crystal  space group  case  theory  result
W2CoAg  Pmmm, no. 47  on the lattice of Ru2CoAg  DFT (PBE)  nearest-neighbor distance averaged over all atoms 2.588 Å; average of the 11 shortest interatomic distances from the W site 2.676 Å
S3Br  -  2D form  DFT (PBE)  nearest-neighbor distance averaged over all atoms 2.070 Å; mean distance between the S site and its first-shell neighbors 2.017 Å